Computed values

| compound | symmetry | system | method | net spin moment of the cell [μB] | largest spin moment on one atom [μB] |
|---|---|---|---|---|---|
| AlB2N3 | P63mc | Si substituting for Al, 12.5% Si | GGA-PBEsol | 1 | 0.042 |